| formula | symmetry | system | method | result | measured |
|---|---|---|---|---|---|
| reidite (zirconium silicate) | I4_1/a | N_O, with 12.5% nitrogen | HSE06@PBE | theoretical largest Eg near the Fermi energy 2.885 eV; theoretical E_LUMO − E_HOMO 2.674 eV; net spin magnetic moment per cell 1 μB; largest local magnetic moment (spin contribution) 0.271 μB | undoped ZrSiO4 (phase not stated): band gap = 6.5 eV |
| Cs3CuO | P6_3/mmc | N_O, 1 of 6 replaced | HSE06 | theoretical largest Eg near the Fermi energy 1.800 eV; theoretical E_LUMO − E_HOMO 1.800 eV; largest local magnetic moment (spin contribution) 0.625 μB | - |
| GeSi2N4 | Pm | Va_Ge[0] (site 1 of 2), periodic cell with 42 atoms | HSE06 | theoretical largest Eg near the Fermi energy 3.126 eV; theoretical E_LUMO − E_HOMO 0.684 eV; net spin magnetic moment per cell 4 μB; largest local magnetic moment (spin contribution) 0.877 μB | - |
| PbBi2Sb2Te7 | P3m1 | Mg substituting for Sb (site 2 of 2), 1 in 6 | PBE+D3(BJ) | theoretical largest Eg near the Fermi energy 0.394 eV; theoretical E_LUMO − E_HOMO 0.000 eV | - |